Simulation summary

ZrHfO4 (P21/m) by MACE-MPA-0 (machine-learned potential) -> formation energy per atom -3.61 eV/atom